Compound	Space group	Theory	Remark	Electronic DOS in a window of about ±0.4 eV centered on the Fermi energy [states/eV per atom]	Voigt–Reuss–Hill shear modulus [GPa]	Hill-averaged Young's modulus [GPa]	Single-crystal elastic constant C11 [GPa]	Single-crystal elastic constant C12 [GPa]	Single-crystal elastic constant C13 [GPa]
3R-niobium diselenide	R3m, No. 160	GFN1-xTB (tight binding)	doubtful: it relaxed to a cell whose proportions differ from the given one's by over 8%	1.121	12.03	33.91	75.96	44.89	41.99